Computed values

[PBEsol] MoTa3O6 (R3, #146), under uniaxial strain of +0.5% in the [0001] direction: mean transverse strain = -0.190 %
[PBEsol] Ga2Zn4O7 (P63/mmc, #194), under uniaxial strain of +1.5% in the [11-20] direction: mean transverse strain = -0.569 %